[DFT-r2SCAN] Fe2Co3Ge (space group P-3m1), (10-10) surface, 10.3 Å film (remark: doubtful: it includes the strain energy of another functional's geometry): γ_surf = 2.63 J/m2
[DFT (LDA)] HfRhNiSn (space group F-43m), (110) surface, 9.0 Å film (remark: doubtful: it includes the strain energy of another functional's geometry): γ_surf = 1.69 J/m2
[DFT-PBEsol] BaIr (space group P63/mmc), (11-20) surface, 7.9 Å film: γ_surf = 0.87 J/m2
[DFT-r2SCAN] Mg2NiAg(1 1 0) surface (space group Fm-3m), 11.1 Å thick film: γ_surf = 1.11 J/m2